Simulation summary

rev-vdW-DF2 run on N2H4* → NH2NH* + H* on Ru(0001) precovered with 1.3 hfac nm⁻², 1.59 nm² cell, hfac: hexafluoroacetylacetonate (remark: this method missed its lab check on clean surfaces' barriers) finished: intrinsic activation energy of the surface step, from the adsorbed reactant = 1.20 eV, reverse barrier referenced to the products adsorbed separately = 1.62 eV
DFT-HSE06 run on MgZn7Se8 [F-43m], P on Zn's site, an ordered alloy, on the 24g site with 4 Se neighbours at a mean 2.46 Å finished: PL FWHM (300 K, hole capture, initial charge 0) = 0.53 eV
r²SCAN ΔSCF on r²SCAN+rVV10 geometries run on Ge(100)-(2×1) with every dimer capped by one OH and one H, the OH groups aligned on one side of the row, Si atom (in ClH2Si; bonded to 2 H and Cl, and to O of the surface) of the adsorbed product of the step O-H* + SiH2Cl2 → O-SiH2Cl* + HCl, adsorbate coverage of 0.78 per nm² (remark: not checked against measurements; the product may have lower forms) finished: Si 2p3/2 BE shift relative to gas-phase SiH2Cl2 (Si bonded to 2 H and 2 Cl) = -2.18 eV, initial-state contribution to the Si 2p3/2 core-level shift relative to Si bonded to 2 H and 2 Cl in gas-phase SiH2Cl2 = -0.64 eV, core-hole screening contribution to the Si 2p3/2 BE shift (referenced to Si with 2 H and 2 Cl bonded neighbors in SiH2Cl2 vapor) = -1.54 eV
PW6B95-D3(BJ)//ωB97X-D3(BJ) run on reactant complex of the gas-phase reaction HfCp2Cl2 + Si(NH2)4 → Hf(NHSi(NH2)3)Cp2Cl + HCl, singlet; second reactant: a molecular model of an amino group; surface modeled: silicon nitride (remark: not checked against measurements) finished: H − H(separated reactants) at 298 K = -35.5 kJ mol⁻¹